DFT results

In$_3$Ga$_4$AsSb$_6$ (Cm), neutral Ga vacancy defect (site 3 of 4), 42-atom simulation cell, with respect to the elemental phases / r2SCAN+rVV10 (remark: doubtful: it includes the strain energy of another functional's geometry) / formation energy: 2.57 eV
La$_2$PtN$_2$ (I4/mmm), P atom occupying a N lattice site, substituted fraction x = 1/10 / HSE12 / theoretical widest gap near the Fermi level: 0.233 eV / theoretical gap between filled and empty levels: 0.233 eV
Ba$_2$Ga$_3$Si (P$\bar{6}$m2) / HSE06 / density of states within about 0.2 eV of the Fermi level: 0.439 states/eV per atom
CdCl2-type nickel(IV) oxide, two-dimensional crystal, layer count 4 / HSE06+D3 / ionization potential: 9.62 eV
MoCrPt$_{14}$ (P4/mmm) / PBEsol+DMFT / largest lasting moment of a d shell in the paramagnet: 3.621 μB / largest instantaneous moment of a d shell: 3.827 μB
Nb$_5$W$_4$Mo (P4/mmm), (101) face, film 6.3 angstroms in thickness / r2SCAN / mean distance to the nearest neighbour: 2.649 Å / distance between the film's outermost nuclei: 5.294 Å / shortest distance between two atoms: 2.531 Å
CoNiAg14 (Cmmm) / PBEsol / volume: 15.9 Å³/atom
Mg$_4$MnSTe$_4$ (I$\bar{4}$) / PET-OMat-S+D3(BJ) (machine-learned potential) (remark: without LO-TO splitting) / highest zone-center phonon: 326 cm-1
Au$_2$Ga$_5$ (C2/c) / HSE06 / theoretical band gap: 0.00 eV
CrMn$_2$Al (P4/mmm), (110) face, film 8.0 angstroms in thickness / PBEsol (remark: doubtful) / surface energy: 2.70 J/m2
YNb$_2$Fe$_2$ (I4/mmm), neutral Fe vacancy defect, 25 atoms/cell / HISS / density of states within about 0.4 eV of the Fermi level: 0.605 states/eV per atom / spin polarisation near the Fermi level: -7.35 % / net spin moment of the cell: 9.187 μB / largest spin moment on one atom: 3.279 μB
HfTiCu (P4/nmm), (110) face, film 10.8 angstroms in thickness / MS0 (remark: doubtful: it includes the strain energy of another functional's geometry) / surface energy: 2.09 J/m2
Mg$_5$Zn$_2$In (Fmmm) / r2SCAN / density of states within about 0.4 eV of the Fermi level: 0.366 states/eV per atom
NbWMo$_2$Se$_8$ (Imm2), neutral Se vacancy defect (site 1 of 4), 24-atom simulation cell, with respect to the elemental phases / MACE-MPA-0 (machine-learned potential) (remark: doubtful: it includes the strain energy of another functional's geometry) / formation energy: 2.69 eV
Y$_2$PdGe (Amm2), (010) face, film 3.9 angstroms in thickness / WC / electron affinity: 1.43 eV
TaWMo$_2$N$_4$ (C2), neutral N self-interstitial, 24-atom simulation cell, with respect to the elemental phases / PBEsol / formation energy: 2.82 eV